ordered In₀.₂₅Ga₀.₅Al₀.₂₅As [Pmm2, no. 25], under biaxial strain of +1.6% in the (100) plane by r²SCAN → volume 25 Å^3/atom
In3Al2P3As2 [R3m], at 3 GPa by PBE0 → volume 24 Å^3/atom